HSE06 run on TiGaAl in I41/amd, Mn substituting for Ti, 1 in 8 finished: substitution energy = 1.3 eV
r²SCAN run on Nb5Cr in Cmmm, No. 65, neutral missing Cr atom (V_Cr), 24-atom cell finished: mean outward shift of the defect site's first shell of neighbours = -0.056 Å, largest shift of a host atom = 0.095 Å
r2SCAN+rVV10 run on Fe4Pd4Ni(001) in I4/mmm, No. 139, 3.6 Å film finished: magnetic moment = 1.7 μB per atom
MS1 run on Ti5Ru(110) in P4/mmm, No. 123, 8.5 Å film (remark: doubtful: it includes the strain energy of another functional's geometry) finished: surface energy = 2.0 J/m²
TM run on Pt4Cu3 in I4/mmm, No. 139, Ni substitutional on Pt (Ni_Pt) (site 1 of 2), 1 in 20 finished: density of states within about 0.4 eV of the Fermi level = 0.984 states/eV per atom
GGA-PBEsol run on FeCo3Al4 in P4/mmm, No. 123 finished: density of states within about 0.4 eV of the Fermi level = 0.598 states/eV per atom, spin polarisation near the Fermi level = -20.18 %, largest spin moment on one atom = 0.429 μB
GGA-PBEsol run on MgAgZn2Se4 in I-42m, No. 121, neutral Ag on the Mg site (Ag_Mg), 32-atom cell finished: density of states within about 0.4 eV of the Fermi level = 0.490 states/eV per atom
OFR2 run on Pd4Au2Cu5 in C2/m, No. 12 finished: density of states within about 0.4 eV of the Fermi level = 0.442 states/eV per atom
HSE06 run on MnPdNiGa in I-4m2, No. 119 finished: magnetic moment = 1.2 μB per atom
r2SCAN+SOC run on TaMoTe4 in Pmn21, No. 31 (remark: doubtful: it includes the strain energy of another functional's geometry) finished: formation energy = -0.3 eV per atom
r²SCAN run on Y5Au4Al(110) in P4/mmm, No. 123, 7.5 Å film (remark: doubtful) finished: density of states within about 0.2 eV of the Fermi level = 0.724 states/eV per atom
r²SCAN run on TiNbWAl in F-43m, No. 216 finished: lattice constant a = 6.404 Å
SOGGA run on Sc5Al3N8 in R-3m, No. 166, C substitutional on N (C_N) (site 3 of 4), 4.17% C (remark: doubtful: the moment doesn't fit the electron count, so bands are partly filled on this k-mesh) finished: net spin moment of the cell = 0.506 μB, largest spin moment on one atom = 0.113 μB
HSE06 run on SrLaCu2As2 in P-3m1, (11-20) surface, 4.2 Å film (remark: doubtful: it includes the strain energy of another functional's geometry) finished: surface energy = 1.0 J/m²
r2SCAN+D3(BJ) run on Mg2CuInSe4 in Cm, No. 8, Hf substitutional on In (Hf_In), 1 in 6 (remark: doubtful: it includes the strain energy of another functional's geometry) finished: substitution energy = -0.4 eV
r²SCAN run on La2Ir3NiP4 in P-4m2, No. 115 finished: density of states within about 0.4 eV of the Fermi level = 0.526 states/eV per atom
r²SCAN run on CoNi5 in Amm2, Fe substituting for Ni (site 5 of 5), 1 in 30 finished: density of states within about 0.4 eV of the Fermi level = 1.157 states/eV per atom, spin polarisation near the Fermi level = -74.66 %, net spin moment of the cell = 34.67 μB, largest spin moment on one atom = 3.122 μB
HSE06 run on WVO4(100) in Pmn21, No. 31, 7.0 Å film finished: largest spin moment on one atom = 1.651 μB
r²SCAN run on ZrIrP(10-10) in P-62m, No. 189, 11.0 Å film finished: work function = 3.2 eV
GGA-PBEsol run on alpha-rhombohedral B, substitutional Ni dopant (Ni_B) (7-fold site), 1 in 48 finished: substitution energy = 1.5 eV
LDA run on In4P3Sb in P1, No. 1, Pb substitutional on In (Pb_In) (site 1 of 8), 1 in 16 (remark: doubtful: it includes the strain energy of another functional's geometry) finished: substitution energy = 1.3 eV
HSE06 run on W4MoS6Te4, Cl substitutional on S (Cl_S) (site 2 of 6) in a sheet, 1 in 18 (remark: doubtful) finished: ionization energy = 3.9 eV
HSE06 run on TiAlTa2C4 in P2/m, No. 10, neutral Ta on the Ti site (Ta_Ti), 32-atom cell, from the pure elements (remark: doubtful: it includes the strain energy of another functional's geometry) finished: formation energy = 0.6 eV
HSE06 run on rhombohedral BaTiO3 in R3m, No. 160, Ca substitutional on Ba (Ca_Ba), 1 in 9 finished: theoretical widest gap near the Fermi level = 4.057 eV, theoretical gap between filled and empty levels = 4.057 eV; vs observed: undoped BaTiO3 (tetragonal, P4mm): band gap = 3.26 eV (298 K)
PBEsol+SOC run on UNi4Zn in F-43m, No. 216 finished: density of states within about 0.4 eV of the Fermi level = 1.261 states/eV per atom
r2SCAN+rVV10 run on Ru5Rh(001) in C2/m, No. 12, 8.5 Å film finished: surface energy = 3.0 J/m²
PET-MAD-S 1.6 (machine-learned potential) run on Ti3Ir2In3 in P-62m, No. 189 finished: bulk modulus = 139 GPa
B1WC run on Fe3B7O13Cl in R3c, No. 161 (remark: doubtful) finished: theoretical widest gap near the Fermi level = 3.110 eV
GGA-PBEsol run on V3Ru(001) in Cmcm, No. 63, 8.4 Å film finished: density of states within about 0.2 eV of the Fermi level = 1.054 states/eV per atom
rMS-RPBEl run on In3Al2N2P3 in R3m, (11-20) surface, 7.6 Å film finished: electron affinity = 4.3 eV
optPBE-vdW run on BaAuZnIn(11-20) in R3m, No. 160, 11.4 Å film finished: work function = 3.3 eV
r²SCAN run on InSn3 in I4/mmm, Ag substituting for In, 1 in 9 finished: density of states within about 0.4 eV of the Fermi level = 0.492 states/eV per atom